Simulation summary

Task: estimate the PBEsol result for the (10-11) facet of strontium titanium oxide SrTiO3 [R-3] (thickness t = 13.3 Å).
Answer: E_vac − E_CBM 1.21 eV
As measured, SrTiO3 (perovskite, Pm-3m) has an electron affinity of 4.1 eV.

Task: estimate the HSE06 result for the (100) facet of magnesium beryllium tin arsenide MgBeSn2As4 [I-4] (thickness t = 11.6 Å).
Answer: E_vac − E_CBM 3.69 eV